{"compound": "YAg", "space_group": "Cmcm", "method": "r²SCAN", "remark": "elastically unstable", "elastic modulus c44 [GPa]": 21.0, "elastic modulus c55 [GPa]": 32.3, "elastic modulus c66 [GPa]": -2.6}
{"compound": "LiSr2TcN4", "space_group": "P21/m", "method": "r²SCAN", "elastic modulus c44 [GPa]": 48.0, "elastic modulus c55 [GPa]": 44.9, "elastic modulus c66 [GPa]": 29.0, "elastic modulus c15 [GPa]": 5.1, "elastic modulus c25 [GPa]": 2.5, "elastic modulus c35 [GPa]": -3.5}
{"compound": "PdAu2", "space_group": "C2/m", "method": "r²SCAN", "elastic modulus c46 [GPa]": -19.3}
{"compound": "Rb2Zr(IO3)6", "space_group": "R-3", "method": "r²SCAN", "elastic modulus c11 [GPa]": 62.7, "elastic modulus c12 [GPa]": 15.5, "elastic modulus c13 [GPa]": 8.0, "elastic modulus c33 [GPa]": 50.7, "elastic modulus c44 [GPa]": 20.0, "elastic modulus c14 [GPa]": -2.7}
{"compound": "Cs3B6H12Se4Br", "space_group": "P63mc", "method": "r²SCAN", "elastic modulus c11 [GPa]": 22.1, "elastic modulus c12 [GPa]": 6.2, "elastic modulus c13 [GPa]": 7.5, "elastic modulus c33 [GPa]": 26.7, "elastic modulus c44 [GPa]": 7.8}
{"compound": "Y2Cu4AlSi3", "space_group": "P-4m2", "method": "r²SCAN", "elastic modulus c11 [GPa]": 216, "elastic modulus c12 [GPa]": 44.3, "elastic modulus c13 [GPa]": 98.0, "elastic modulus c33 [GPa]": 173, "elastic modulus c44 [GPa]": 83.1, "elastic modulus c66 [GPa]": 72.4}
{"compound": "Sr3V2S8", "space_group": "R-3m", "method": "r²SCAN", "elastic modulus c11 [GPa]": 57.2, "elastic modulus c12 [GPa]": 33.3, "elastic modulus c13 [GPa]": 33.0, "elastic modulus c33 [GPa]": 103, "elastic modulus c44 [GPa]": 8.7, "elastic modulus c14 [GPa]": 3.1}
{"compound": "AgMo3O4(PO4)3", "space_group": "P-1", "method": "r2SCAN+U", "elastic modulus c45 [GPa]": 5.6, "elastic modulus c46 [GPa]": 0.6, "elastic modulus c56 [GPa]": 4.8}
{"compound": "SrAu6Ge2", "space_group": "P4/mmm", "method": "r²SCAN", "elastic modulus c11 [GPa]": 135, "elastic modulus c12 [GPa]": 52.8, "elastic modulus c13 [GPa]": 92.1, "elastic modulus c33 [GPa]": 136, "elastic modulus c44 [GPa]": 34.3, "elastic modulus c66 [GPa]": 5.1}
{"compound": "Sr8Si11", "space_group": "Imm2", "method": "r²SCAN", "elastic modulus c44 [GPa]": 31.6, "elastic modulus c55 [GPa]": 34.7, "elastic modulus c66 [GPa]": 44.3}
{"compound": "AuSeBr", "space_group": "Pnma", "method": "r2SCAN+rVV10", "elastic modulus c44 [GPa]": 16.1, "elastic modulus c55 [GPa]": 9.1, "elastic modulus c66 [GPa]": 10.6}
{"compound": "Ba2AuInO4", "space_group": "P4/mmm", "method": "r²SCAN", "elastic modulus c11 [GPa]": 166, "elastic modulus c12 [GPa]": 56.3, "elastic modulus c13 [GPa]": 51.8, "elastic modulus c33 [GPa]": 200, "elastic modulus c44 [GPa]": 3.3, "elastic modulus c66 [GPa]": 48.4}
{"compound": "AM-1 (Na2TiSi4O11·2H2O)", "method": "r²SCAN", "elastic modulus c11 [GPa]": 108, "elastic modulus c12 [GPa]": 53.8, "elastic modulus c13 [GPa]": 29.8, "elastic modulus c33 [GPa]": 58.0, "elastic modulus c44 [GPa]": 20.5, "elastic modulus c66 [GPa]": 55.2}
{"compound": "GaS2", "space_group": "P-1", "method": "r2SCAN+rVV10", "elastic modulus c44 [GPa]": 18.2, "elastic modulus c55 [GPa]": 14.2, "elastic modulus c66 [GPa]": 9.5, "elastic modulus c14 [GPa]": 1.3, "elastic modulus c15 [GPa]": 1.0, "elastic modulus c16 [GPa]": 0.4}
{"compound": "ZrFe4Sn", "space_group": "F-43m", "method": "r²SCAN", "elastic modulus c11 [GPa]": 164, "elastic modulus c12 [GPa]": 97.7, "elastic modulus c44 [GPa]": 79.7}
{"compound": "LaZn2", "space_group": "P6/mmm", "method": "r²SCAN", "elastic modulus c11 [GPa]": 117, "elastic modulus c12 [GPa]": 42.0, "elastic modulus c13 [GPa]": 41.7, "elastic modulus c33 [GPa]": 46.1, "elastic modulus c44 [GPa]": 9.2}
{"compound": "iron diiodide (FeI2)", "space_group": "C2/m", "method": "r2SCAN+U+rVV10", "elastic modulus c46 [GPa]": -1.0}
{"compound": "Ba3WN3", "space_group": "P63/m", "method": "r2SCAN+rVV10", "elastic modulus c11 [GPa]": 75.5, "elastic modulus c12 [GPa]": 23.3, "elastic modulus c13 [GPa]": 38.6, "elastic modulus c33 [GPa]": 101, "elastic modulus c44 [GPa]": 25.8}
{"compound": "SrV4O10", "space_group": "Cm", "method": "r2SCAN+U", "elastic modulus c11 [GPa]": 173, "elastic modulus c12 [GPa]": 87.4, "elastic modulus c13 [GPa]": 57.1, "elastic modulus c22 [GPa]": 268, "elastic modulus c23 [GPa]": 69.3, "elastic modulus c33 [GPa]": 108}
{"compound": "Rb2Ge2S5", "space_group": "C2/c", "method": "r2SCAN+rVV10", "elastic modulus c46 [GPa]": 0.8}
{"compound": "Sc6NiP2", "space_group": "P-62m", "method": "r²SCAN", "elastic modulus c11 [GPa]": 166, "elastic modulus c12 [GPa]": 56.1, "elastic modulus c13 [GPa]": 63.5, "elastic modulus c33 [GPa]": 131, "elastic modulus c44 [GPa]": 65.6}
{"compound": "Ti2GaAl2", "space_group": "P4/m", "method": "r²SCAN", "elastic modulus c16 [GPa]": -3.8}
{"compound": "C11H16ClN5O2", "space_group": "Cc", "method": "r2SCAN+rVV10", "elastic modulus c44 [GPa]": 7.0, "elastic modulus c55 [GPa]": 11.0, "elastic modulus c66 [GPa]": 5.5, "elastic modulus c15 [GPa]": 3.3, "elastic modulus c25 [GPa]": 1.0, "elastic modulus c35 [GPa]": -1.0}
{"compound": "La3Al2", "space_group": "Immm", "method": "r²SCAN", "elastic modulus c44 [GPa]": 19.2, "elastic modulus c55 [GPa]": 33.6, "elastic modulus c66 [GPa]": 32.7}
{"compound": "Ag3RhF6", "space_group": "C2/m", "method": "r²SCAN", "elastic modulus c44 [GPa]": 5.7, "elastic modulus c55 [GPa]": 25.3, "elastic modulus c66 [GPa]": 10.0, "elastic modulus c15 [GPa]": -20.1, "elastic modulus c25 [GPa]": -13.3, "elastic modulus c35 [GPa]": -17.1}
{"compound": "Zr2Au3Al2", "space_group": "C2/m", "method": "r²SCAN", "elastic modulus c11 [GPa]": 205, "elastic modulus c12 [GPa]": 103, "elastic modulus c13 [GPa]": 79.6, "elastic modulus c22 [GPa]": 207, "elastic modulus c23 [GPa]": 119, "elastic modulus c33 [GPa]": 261}
{"compound": "Sc6Mg5Zn", "space_group": "Cmmm", "method": "r²SCAN", "elastic modulus c44 [GPa]": 61.1, "elastic modulus c55 [GPa]": 60.6, "elastic modulus c66 [GPa]": 13.5}
{"compound": "MnFe2F8", "space_group": "I-42m", "method": "r2SCAN+U", "elastic modulus c11 [GPa]": 176, "elastic modulus c12 [GPa]": 111, "elastic modulus c13 [GPa]": 83.0, "elastic modulus c33 [GPa]": 114, "elastic modulus c44 [GPa]": 37.4, "elastic modulus c66 [GPa]": 41.1}
{"compound": "LaNi2Al5", "space_group": "Immm", "method": "r²SCAN", "elastic modulus c44 [GPa]": 58.7, "elastic modulus c55 [GPa]": 70.9, "elastic modulus c66 [GPa]": 91.8}
{"compound": "Mo2Te3Se", "space_group": "P-6m2", "method": "r2SCAN+rVV10", "elastic modulus c11 [GPa]": 142, "elastic modulus c12 [GPa]": 34.5, "elastic modulus c13 [GPa]": 11.6, "elastic modulus c33 [GPa]": 45.0, "elastic modulus c44 [GPa]": 17.3}
{"compound": "ZrCo3B", "space_group": "Pm-3m", "method": "r²SCAN", "elastic modulus c11 [GPa]": 403, "elastic modulus c12 [GPa]": 87.1, "elastic modulus c44 [GPa]": 70.0}
{"compound": "Na2Mo3Te3O16", "space_group": "C2", "method": "r²SCAN", "elastic modulus c44 [GPa]": 20.1, "elastic modulus c55 [GPa]": 27.1, "elastic modulus c66 [GPa]": 26.4, "elastic modulus c15 [GPa]": -6.2, "elastic modulus c25 [GPa]": 2.0, "elastic modulus c35 [GPa]": -2.0}